AgNi2VS4 [P-42m] by WC → total magnetic moment per atom 0.21 Bohr magnetons per atom
Ge$_2$MnRuSc [I$\bar{4}$m2, #119] by OFR2 → total magnetic moment per atom 0.56 Bohr magnetons per atom
CrHf$_3$N$_8$Sc$_3$ [R$\bar{3}$m, #166] by BLYP → total magnetic moment per atom 0.16 Bohr magnetons per atom
Al$_3$Co$_4$Nb$_2$ [P$\bar{3}$m1, #164] by r²SCAN+rVV10 → total magnetic moment per atom 0.60 Bohr magnetons per atom